Computed values

With HSE06 hybrid DFT, we obtain for ThCu$_{2}$Cs$_{2}$Se$_{4}$ [C2/m] a calculated bandgap energy of 1.61 eV.
With HSE06 hybrid DFT, we obtain for PuNpO$_{5}$ [C2/c] a calculated bandgap energy of 2.35 eV.